r2SCAN+SOC gives V substituting for Nb in TaNb2Mo3 [P4/mmm] (1 in 8) a density of electronic states g(E) within roughly 0.4 eV on either side of the Fermi level of 0.726 states/eV per atom. DFT-LDA predicts that the (110) surface of TiRuRhZn [P4mm] (8.6 Å film) has a density of electronic states g(E) within roughly 0.2 eV on either side of the Fermi level of 0.647 states/eV per atom.